| crystal | space group | system | theory | remark | result |
|---|---|---|---|---|---|
| TlBa$_{4}$InTa$_{2}$O$_{12}$ | I4$_{1}$/a | - | DFT-r2SCAN | - | density ρ 8.06 g cm⁻³; energy above the lowest-energy combination of other phases 3 meV per atom; cohesive energy per atom 5.93 eV per atom |
| Y2Cu2O5 | Pna21 | (102) surface | r2SCAN+U+rVV10 | may be polar | surface energy σ 1.40 J/m² |
| Cr$_{2}$SnO$_{6}$ | P4$_{2}$/mnm | - | DFT-r2SCAN | - | formation energy from the elements -2.01 eV per atom |
| Be(BH$_{4}$)F | Cmc2$_{1}$ | - | r2SCAN+rVV10 | - | formation energy from the elements -0.82 eV per atom |